DFT results

formula; case; functional; remark; result
reaction of VOCl3 with Si2H6 to form VO(SiH3)Cl2 and SiH3Cl in the gas phase; -; r2SCAN-D4//ωB97X-D3(BJ); not checked against measurements; ΔH‡(298 K) relative to separated reactants on the singlet surface 148.9 kJ mol⁻¹
oxidative addition reaction PtCl2(CO) + Si2H6 → Pt(SiH3)2Cl2(CO) in the gas phase; -; PW6B95-D3(BJ)//ωB97X-D3(BJ); the same calculation in ωB97M-V missed its lab check on activation energies; ΔH‡(298 K) relative to separated reactants on the singlet surface -78.4 kJ mol⁻¹
gas-phase reaction SiH3OC(CF3)(CHC(CF3)(O)) → SiHOC(CF3)(CHC(CF3)(O)) + H2; -; PBE0-D3(BJ)//ωB97M-V; the same calculation in ωB97M-V missed its lab check on main-group barriers; enthalpy of activation at 298 K for a single step 243.2 kJ mol⁻¹
gas-phase reaction Te(iPr)2 + NH3 → Te(iPr)(NH2) + C3H8; -; r2SCAN-D4//PBE0-D3(BJ); "not checked against measurements; the barrier from the reactants' complex may be much higher"; one-step enthalpic barrier at 298 K, measured from the isolated reactants 222.2 kJ mol⁻¹
gas-phase reaction MoO2Cl2 + SiH4 → MoO2HCl + SiH3Cl; -; CCSD(T)//PBE0-D3(BJ); not checked against measurements; one-step enthalpic barrier at 298 K, measured from the isolated reactants 105.0 kJ mol⁻¹
gas-phase reaction RuO4 + Si(NH2)4 → RuO3(NHSi(NH2)3)(OH); "second reactant: a molecular model of an amino group; surface modeled: silicon nitride"; PW6B95-D3(BJ)//ωB97X-D3(BJ); "not checked against measurements; spin-contaminated; part of the path wasn't followed, so the barrier may be higher"; ΔH‡(298 K) relative to separated reactants on the singlet surface 123.2 kJ mol⁻¹
gas-phase reaction BiEt3 + NH3 → BiEt2(NH2) + C2H6; -; r2SCAN-D4//PBE0-D3(BJ); "not checked against measurements; the barrier from the reactants' complex may be much higher"; one-step enthalpic barrier at 298 K, measured from the isolated reactants 164.2 kJ mol⁻¹
the gas-phase reaction GaH2(NiPr2) → GaH2(NHiPr) + propene; -; CCSD(T)//PBE0-D3(BJ); not checked against measurements; ΔH‡ (298 K), one step 293.3 kJ mol⁻¹
oxidative addition reaction Ru(C6H6) + H2O → RuH(C6H6)(OH) in the gas phase; -; r2SCAN-D4//ωB97X-D3(BJ) (ωB97X-V for some structures); the same calculation in ωB97M-V missed its lab check on activation energies; Δ‡H at 298 K (triplet PES, referenced to separated reactants) -2.0 kJ mol⁻¹
gas-phase reaction Se(OEt)2 → Se(OH)(OEt) + C2H4; -; ωB97M-V//PBE0-D3(BJ); not checked against measurements; "ΔH‡ (298 K), one step 248.9 kJ mol⁻¹; activation Gibbs energy ΔG‡ at 298 K and 1 bar for a single step 246 kJ mol⁻¹; activation Gibbs energy ΔG‡ at 500 K and 1 bar for a single step 244 kJ mol⁻¹; activation Gibbs energy ΔG‡ at 700 K and 1 bar for a single step 241 kJ mol⁻¹"
ligand redistribution SnCl4(g) + Al(CH3)3(g) → Sn(CH3)Cl3(g) + Al(CH3)2Cl(g); -; PW6B95-D3(BJ)//ωB97X-D3(BJ); not checked against measurements; ΔH‡(298 K) relative to separated reactants on the singlet surface -12.5 kJ mol⁻¹
gas-phase reaction Zr(MeCp)(OiPr)3 → Zr(MeCp)(OH)(OiPr)2 + propene; -; ωB97M(2)//PBE0-D3(BJ); not checked against measurements; ΔH‡ (298 K), one step 262.4 kJ mol⁻¹
gas-phase reaction Mg(iPr-amd)2 + H2O → Mg(OH)(iPr-amd) + HiPr-amd; iPr-amd: N,N'-diisopropylacetamidinato; ωB97M(2)//ωB97M-V; "not checked against measurements; the saddle lies below the separated products; the reactants first form a complex; a lower saddle may have been missed; the barrier from the reactants' complex may be much higher"; one-step enthalpic barrier at 298 K, measured from the isolated reactants -40.3 kJ mol⁻¹
gas-phase reaction Mo(NEt2)6 → Mo(NHEt)(NEt2)5 + C2H4; -; ωB97M(2)//PBE0-D3(BJ); "not checked against measurements; the program warned about an electronic state; a species has a lower, rearranged form"; ΔH‡ (298 K), one step 268.6 kJ mol⁻¹
the gas-phase reaction GeH3(NEtMe) → GeH3(NHMe) + C2H4; -; ωB97M(2)//PBE0-D3(BJ); not checked against measurements; ΔH‡ (298 K), one step 269.5 kJ mol⁻¹
reaction of Si(OCH3)4 with SiH4 to form CH3OSi(OCH3)(SiH3)OCH3 and CH3OH in the gas phase; -; PBE0-D3(BJ)//ωB97X-D3(BJ); not checked against measurements; ΔH‡(298 K) relative to separated reactants on the singlet surface 233.8 kJ mol⁻¹
the gas-phase reaction MoHF4 → MoF3 + HF; -; r2SCAN-D4//PBE0-D3(BJ); "not checked against measurements; the products need a change of spin"; ΔH‡ (298 K), one step 161.0 kJ mol⁻¹
ligand redistribution Zn(C2H5)2(g) + Si2H6(g) → ZnH(C2H5)(g) + CH3CH2SiH2SiH3(g); -; CCSD(T)//ωB97X-D3(BJ); "not checked against measurements; its basis overbinds saddles with such heavy atoms, so the barrier is probably too low"; ΔH‡(298 K) relative to separated reactants on the singlet surface 120.2 kJ mol⁻¹
gas-phase reaction SiMe(OMe)3 → SiHMe(OMe)2 + HCHO; -; CCSD(T)//PBE0-D3(BJ); not checked against measurements; ΔH‡ (298 K), one step 310.5 kJ mol⁻¹
the gas-phase ligand exchange NbF5 + SiH2Cl2 → NbHF4 + SiHCl2F; -; PBE0-D3(BJ)//ωB97X-D3(BJ); not checked against measurements; ΔH‡(298 K) relative to separated reactants on the singlet surface 59.2 kJ mol⁻¹
gas-phase oxidative addition CoCp(CO) + NH3 → CoH(NH2)Cp(CO); -; PBE0-D3(BJ)//ωB97X-D3(BJ); the same calculation in ωB97M-V missed its lab check on activation energies; ΔH‡(298 K) relative to separated reactants on the singlet surface 104.0 kJ mol⁻¹
gas-phase reaction Zr(nPr)(OMe)3 → ZrH(OMe)3 + propene; -; r2SCAN-D4//PBE0-D3(BJ); not checked against measurements; ΔH‡ (298 K), one step 116.3 kJ mol⁻¹
gas-phase reaction SbH2(nPr) → SbH + C3H8; -; ωB97M(2)//PBE0-D3(BJ); "not checked against measurements; the products need a change of spin"; ΔH‡ (298 K), one step 180.6 kJ mol⁻¹
gas-phase reaction As(OiPr)3 + H2O → As(OH)(OiPr)2 + iPrOH; -; ωB97M-V//PBE0-D3(BJ); "not checked against measurements; the barrier from the reactants' complex may be much higher"; "one-step enthalpic barrier at 298 K, measured from the isolated reactants 95.0 kJ mol⁻¹; Gibbs free energy of activation at 298 K and 1 bar (one step, relative to separated reactants) 144 kJ mol⁻¹; Gibbs free energy of activation at 500 K and 1 bar (one step, relative to separated reactants) 178 kJ mol⁻¹; Gibbs free energy of activation at 700 K and 1 bar (one step, relative to separated reactants) 211 kJ mol⁻¹"